Computed values

PET-OMat-S (machine-learned potential) run on CoGePd2Sb7 in P1 (remark: doubtful: the cell and its end members may not have kept one structure) finished: excess enthalpy over a mechanical mixture of P-1 CoPd2Sb8 and P-1 CoPd2Ge8 = 0.183 meV atom⁻¹
PET-OMat-S (machine-learned potential) run on CoGe7Pd2Sb in P1 (remark: doubtful: the cell and its end members may not have kept one structure) finished: excess enthalpy over a mechanical mixture of P-1 CoPd2Sb8 and P-1 CoPd2Ge8 = 8.907 meV atom⁻¹